Simulation summary

## Ru(0001) covered by a quarter monolayer of hcp-hollow O in a (2×2) structure, band of the antisymmetric N-C stretch of CH3 bonded to N (mixed with the rock of CH3 bonded to N; the lower in wavenumber of 2 such; one mode per cell) at the reacting site after the step Hf(NMe2)4 → Hf(NMe2)3* + NMe2*, 1.0 nm² cell
GGA-PBEsol results
remark: not checked against measurements; the product may have lower forms
infrared intensity (per cell, field normal to the surface): 0.1 km/mol

## BAs (F-43m) with Te on 6.25% of the As sites (2.3×10²¹ cm⁻³), periodic array of neutral dopants, at the undoped r2SCAN lattice, no spin-orbit coupling
r²SCAN results
remark: the same calculation in HSE06 missed its lab check
computed change in the band gap (undoped host with as many electrons in jellium): -0.019 eV
optical effective mass (undoped host with as many electrons in jellium): 0.404 m_e
unscreened plasma energy (undoped host with as many electrons in jellium): 2.79 eV

## the aqueous cleavage of the In-N bond of InCl2(H2O)-NHIn(OH)2(H2O) (a cluster model of InN) by acid hydrolysis with H3O⁺, 3 further explicit waters, etchant at 1 mol/L, hydrolysis
ωB97M-V/SMD//B3LYP-D4 results
remark: this method missed its lab check; includes the metal's uptake of water; the metal may hold too few waters; forms with a further bridge, which can be much lower, were left out
electronic energy of the reactant complex relative to the separated reactants: -138.4 kJ/mol
electronic energy of the transition state relative to the separated reactants (In-N breaks and H transfer): -70.2 kJ/mol
electronic energy of the product complex relative to the separated reactants: -152.4 kJ/mol

## Al₀.₆₇Sc₀.₃₃N:Zn,Si (2.08 and 2.08 cat%, respectively), layered hexagonal structure with the layers fixed flat, stress-free, one quasi-random Al30Sc16SiZnN48 cell
HSE06 on r2SCAN+rVV10 geometries results
remark: not checked against measurements
energy relative to the wurtzite phase: 79.2 meV per formula unit

## CuAu-I ordered GaInAs₂ [P4̄m2, No. 115], vacancy–H complex (V_As–Hᵢ), In and Ga in alternate (001) planes (the real alloy is mostly random), charge +2, C2v symmetry, local vibrational mode: the 3rd highest of 3, a bend or wag of H across its bonds to In and In
r²SCAN results
remark: the structure may be metastable in r2SCAN
harmonic wavenumber: 558 cm-1
harmonic wavenumber (64-site cell, one k-point): 558 cm-1
harmonic wavenumber (D in place of the defect's H): 396 cm-1

## gaseous AlH(OMe), name: hydrido(methoxo)aluminium
binary-encounter-Bethe (BEB) theory on G0W0 levels//ωB97X-D3(BJ) results
remark: not checked against measurements
total electron-impact ionization cross section at 10 eV: 0.339 Å²
total electron-impact ionization cross section at 12 eV: 0.767 Å²
total electron-impact ionization cross section at 15 eV: 1.85 Å²
total electron-impact ionization cross section at 20 eV: 3.81 Å²
total electron-impact ionization cross section at 30 eV: 6.39 Å²
total electron-impact ionization cross section at 50 eV: 8.29 Å²

## titanium monosilicide (TiSi) [Pnma, No. 62], free-standing [001] NW (diameter 1.06 nm), 30 atoms per repeat, as Ti15Si15, 300 K, current along the wire
r²SCAN results
remark: not checked against measurements; magnetic here, unlike the bulk, perhaps spuriously; another spin state competes
ballistic conductance: 2.16 G₀
ballistic conductance per cross-sectional area: 0.189 ×10¹⁵ S/m²
ratio to the bulk's ballistic conductance per area: 0.813
ratio to the bulk's conductivity (at the same constant relaxation time): 0.309
share of the ballistic conductance in the majority spin channel: 36 %

## amorphous Ga-Zn oxide (Ga:Zn = 1:5), Zn atom (bonded to 5 O; to 4 O without the defect; 3.35 Å from the defect) at an O vacancy (charge +2; the missing O was bonded to 4 Zn; nearest metals Zn at 1.6 Å, Zn at 1.9 Å, Zn at 2.2 Å, Zn at 2.5 Å and Zn at 3.1 Å)
LAK on r2SCAN geometries results
remark: such values missed their lab check; a learned potential made the glass; includes a lasting rearrangement of the glass; the sign means little, as η is near 1
quadrupole coupling C_Q of ⁶⁷Zn: 20.4 MHz

## the reaction Ti(N(CH3)2)4* → Ti(N(CH3)2)3* + N(CH3)2* on Si/Ti-terminated Ti5Si3(0001)
optB88-vdW//rev-vdW-DF2 results
remark: this method puts whole depositions too far uphill; the program warned about an electronic state
reaction energy (each species adsorbed separately): -1.11 eV

## free-standing (0001) film of 6 cation layers cut from hexagonal (P-3m1) La₂O₃, indexed on a 3.9 × 3.9 × 6.1 Å cell, 2×2 cell, bare, doped with 1 Al for La per 53 Å² cell, dopants in the outermost cation layer
r2SCAN+rVV10 results
remark: not checked against measurements; includes a lasting rearrangement of the host
mean change on doping in the bond vectors of cation layer 1 (counted from the face near the dopants): 1.63 Å
mean change on doping in the bond vectors of cation layer 2 (counted from the face near the dopants): 0.51 Å
mean change on doping in the bond vectors of cation layer 3 (counted from the face near the dopants): 0.09 Å
mean change on doping in the bond vectors of cation layer 4 (counted from the face near the dopants): 0.05 Å
mean change on doping in the bond vectors of cation layer 5 (counted from the face near the dopants): 0.03 Å
mean change on doping in the bond vectors of cation layer 6 (counted from the face near the dopants): 0.03 Å

## aqueous cleavage of the Si-N bond of Si(OPO(OH)2)(OH)2-NHSiH3 (a cluster model of nitride in phosphoric acid) by H3PO4 with H3O⁺, 3 further explicit waters, etchant at 1 mol/L, its parts already together, associative path
ωB97M-V/C-PCM//B3LYP-D4 results
remark: this method missed its lab check; the change with temperature is unreliable; ωB97M-V's Si-N barriers are far below those from measured etch rates
log10 of the Eyring rate per bond in s⁻¹ (80 °C, 1 mol/L of preassociated etchant): 6.2
log10 of the Eyring rate per bond in s⁻¹ (160 °C, 1 mol/L of preassociated etchant): 5.2

## amorphous gallium zinc oxide with an atomic Ga:Zn ratio of 1:1, Ga atom (bonded to 4 O; 3.62 Å from the defect) at an O vacancy with one H 2.2 Å away (charge -1; as H on metal; the missing O was bonded to 1 Ga and 3 Zn; the metals nearest to the vacant site are Zn at 1.5 Å, Zn at 1.9 Å, Zn at 2.1 Å, Ga at 2.3 Å and Ga at 3.4 Å)
r²SCAN results
remark: such values missed their lab check; a learned potential made the glass; the structure isn't a minimum in HSE06; metals trap two of the electrons
quadrupole coupling C_Q of ⁷¹Ga: 10.2 MHz
field-gradient asymmetry η: 0.54

## reaction Sc(acac)3* → Sc(CH3C(O)CHC(CH2)O)(acac)2* + H* on Sc/Si-terminated ScSi(010) (axes c < a < b), acac: acetylacetonate
rev-vdW-DF2 results
remark: this method missed its lab check
activation barrier from the adsorbed reactant: 0.74 eV
energy of the transition state relative to the gas-phase reactant: -4.68 eV

## hydroxylated w-ZnO(0001) with a bridging OH coverage of 5.6 nm⁻², C atom (in C2H5OZn; bonded to 3 H and C) of the adsorbed product of the step O-ZnEt* + N2O → O-Zn(OEt)* + N2 (earlier: ZnEt2 binds at O-H and loses Et as C2H6), coverage 0.92 per nm²
PBEsol ΔSCF on r2SCAN+rVV10 geometries results
remark: its lab check passed, but had no case like this; the slab has an unscreened polarization field; the slab's own field lowers the top's lines by roughly 0.2 eV against the substrate's; the product may have lower forms
core-level C 1s binding energy (from the vacuum level of the adsorbate-free surface, calibrated to one measured line): 287.90 eV

## titanium mononitride (TiN) [Fm3̄m, No. 225], ordered alloy formed by replacing 1 out of every 8 Ti atoms with V, neutral Ti7VN8 cell of symmetry Fm-3m
RPBE results
mean lattice constant a (of the host's cell): 4.261 Å

## metal–insulator–metal stack of o-Hf₀.₅Zr₀.₅O₂ and two W(001) contacts, enriched in oxygen by 6.0 atoms per nm², added F atom (bonded to 2 Zr at 2.09 to 2.10 Å with an angle of 142°; 2.5 Å into the orthorhombic Hf0.5Zr0.5O2 from the electrode's outer plane that the polarization points towards) at interstitial F (2.5 Å into the orthorhombic Hf0.5Zr0.5O2 from the electrode's outer plane that the polarization points towards) in a stack
r²SCAN results
remark: one small model of the interface; the stack has a lower, rebuilt form; includes a wider rearrangement of the stack
Bader charge of F (ground state): -0.80 e
gain of electrons on the atom with a core hole (in the bands within about 1 eV of the Fermi level): 0.00

## amorphous phase of In-Ga-Zn-O with 5:1:6 cation stoichiometry, Zn atom (neighbours O at 1.92, 1.94, 2.00 and 2.03 Å; nearest metal Zn at 3.05 Å), defect-free, quenched sample 5
r²SCAN results
remark: not checked against measurements; a learned potential made the glass
initial-state Zn 1s binding-energy shift (relative to its element's mean in the defect-free film): -0.37 eV

## Cr at the Ru(0001)/Si-terminated 3C-SiC(111) coincidence interface, one solute atom per 0.76 nm², matched at 4:3 surface cells, rotated by 30°, SiC strained by 1.4% and 1.4%
RPBE results
remark: the same calculation in r2SCAN missed its lab check; an idealized interface, with no sites tried inside the SiC; includes a transfer of charge that parted faces wouldn't have
Rice-Wang change in the work of separation per solute atom (negative if embrittling) (solute on the SiC fracture surface): 0.23 eV

## bare (100) face of MgO, C atom (in a molecule with no bond to the surface; bonded to 2 H and 2 C; one of 2 alike) of intact adsorbed Ru(EtCp)2, coverage 0.71 per nm²
r2SCAN ΔSCF on r2SCAN+rVV10 geometries results
remark: not checked against measurements
core-level C 1s binding-energy shift (relative to C bonded to 2 H and 2 C in gaseous Ru(EtCp)2): -0.57 eV
initial-state part of the C 1s shift (relative to C bonded to 2 H and 2 C in gaseous Ru(EtCp)2): 0.13 eV
final-state (screening) part of the C 1s shift (relative to C bonded to 2 H and 2 C in gaseous Ru(EtCp)2): -0.70 eV

## inverse spinel zinc orthostannate [P4₁22, No. 91], Pt replacing Sn
DD-RSH-CAM results
lowest stable charge: 0.00 e

## In vacancy near the pseudomorphic In₀.₅Ga₀.₅As/InP(001) interface, 3.7 Å into the InP from interface 1, at a site bonded to 4 P, Fermi level at the VBM of In0.5Ga0.5As, against tetragonal In
HSE results
remark: one site in one model; a hybrid's energy for a metal is a doubtful reference; not checked against measurements
formation energy (charge -2): 4.96 eV
formation energy (charge -3): 5.45 eV

## interstitial O in amorphous In-Ga-Zn oxide (In:Ga:Zn = 3:1:2), at a site where it rests at charge 0 as a peroxide ion, with O bonded to Zn at 1.93 Å, In at 2.44 Å, and O bonded to In at 2.27 Å, In at 2.31 Å, In at 2.32 Å, Fermi level at the conduction band minimum, against ½O2
HISS results
remark: a learned potential made the glass; not checked against measurements, and a related check on crystals missed; one site in one model; includes a lasting rearrangement of the glass
formation energy (charge -2): -1.82 eV

## uncovered (0001) face of cobalt, Cl atom (in ClHSi; bonded to Si) of reacted SiH3Cl (split into ClH2Si (on Co) and H (on Co)), coverage 1.19 per nm²
r2SCAN ΔSCF on r2SCAN+rVV10 geometries results
remark: not checked against measurements; other products may be lower
core-level Cl 2p3/2 binding-energy shift (relative to Cl bonded to Si in gaseous SiH3Cl, after adding the adsorbate-free surface's work function): -1.82 eV
initial-state part of the Cl 2p3/2 shift (relative to Cl bonded to Si in gaseous SiH3Cl, after adding the adsorbate-free surface's work function): 0.78 eV
final-state (screening) part of the Cl 2p3/2 shift (relative to Cl bonded to Si in gaseous SiH3Cl, after adding the adsorbate-free surface's work function): -2.60 eV

## nitrided SiO2 on Si(001), Si dangling bond (backed by three Si, a centre of the Pb family) near the interface, 1.0 Å into the Si from interface 1, total charge 0, reaction: Si• + H2 → Si-H + H
RPBE results
remark: one path at one site in one model; the same calculation in HSE06 missed its lab check
reaction energy from separated reactants to separated products: 1.55 eV